compound	case	theory	remark	result
gaseous MnOBr	name: bromooxomanganese	ωB97M-V//ωB97X-D3(BJ)	spin-contaminated	GS spin multiplicity 5
gaseous MoMeCl4⁻	anion of: tetrachloro(methyl)molybdenum	ωB97M-V//ωB97X-D3(BJ)	-	GS spin multiplicity 3
gaseous Mo(CO)2(PMe3)⁻	anion of: dicarbonyl(trimethylphosphine)molybdenum	ωB97M-V//ωB97X-D3(BJ)	-	GS spin multiplicity 2
gaseous Mn(OH)(CO)3⁻	anion of: tricarbonyl(hydroxo)manganese	ωB97M-V//ωB97X-D3(BJ)	-	GS spin multiplicity 2
gaseous Cr(OH)	name: hydroxochromium	ωB97M-V//ωB97X-D3(BJ)	-	GS spin multiplicity 6
gaseous MoEtCl4⁻	anion of: tetrachloro(ethyl)molybdenum	ωB97M-V//ωB97X-D3(BJ)	-	GS spin multiplicity 3
gaseous Rh(Me-amd)(C2H4)2	Me-amd: N,N'-dimethylacetamidinato	ωB97M-V//PBE0-D3(BJ)	-	multiplicity of the most stable spin state 1
gaseous W(OSiH2OSiH2OSiH2Cl)Cl4	-	ωB97M-V//ωB97X-D3(BJ)	-	GS spin multiplicity 2
gaseous RuCp(dmpd)⁻	rearranged, anion of: (cyclopentadienyl)(2,4-dimethylpentadienyl)ruthenium	ωB97M-V//ωB97X-D3(BJ)	the ion is at best metastable	GS spin multiplicity 2
gaseous MnCl2	-	ωB97M-V//PBE0-D3(BJ)	-	multiplicity of the most stable spin state 6
gaseous FeCp2	-	ωB97M-V//PBE0-D3(BJ)	-	multiplicity of the most stable spin state 1
gaseous VI	name: vanadium monoiodide	ωB97M-V//ωB97X-D3(BJ)	-	GS spin multiplicity 5
gaseous NbBr4	-	ωB97M-V//ωB97X-D3(BJ)	-	GS spin multiplicity 2
gaseous MoCl2(CO)2⁺	cation of: dicarbonyldichloromolybdenum	ωB97M-V//ωB97X-D3(BJ)	-	GS spin multiplicity 2
gaseous MoF2(OH)3	-	ωB97M-V//PBE0-D3(BJ)	-	multiplicity of the most stable spin state 2
gaseous RuF(OH)	name: fluoro(hydroxo)ruthenium	ωB97M-V//ωB97X-D3(BJ)	-	GS spin multiplicity 5
gaseous RhOF⁺	cation of: fluorooxorhodium	ωB97M-V//ωB97X-D3(BJ)	-	GS spin multiplicity 2
gaseous PtO⁻	anion of: platinum monoxide	ωB97M-V//ωB97X-D3(BJ)	-	GS spin multiplicity 2
gaseous Hf(OiPr)3⁻	anion of: triisopropoxohafnium	ωB97M-V//ωB97X-D3(BJ)	-	GS spin multiplicity 1
gaseous Rh(PH3)⁺	cation of: (phosphine)rhodium	ωB97M-V//ωB97X-D3(BJ)	-	GS spin multiplicity 3
gaseous TiFCl2⁻	anion of: dichlorofluorotitanium	ωB97M-V//ωB97X-D3(BJ)	-	GS spin multiplicity 3
gaseous V(NHtBu)4	-	ωB97M-V//PBE0-D3(BJ)	-	multiplicity of the most stable spin state 2
gaseous NiCl2(AsH3)⁺	cation of: (arsine)dichloronickel	ωB97M-V//ωB97X-D3(BJ)	-	GS spin multiplicity 2
gaseous MoOF3	-	ωB97M-V//PBE0-D3(BJ)	-	multiplicity of the most stable spin state 2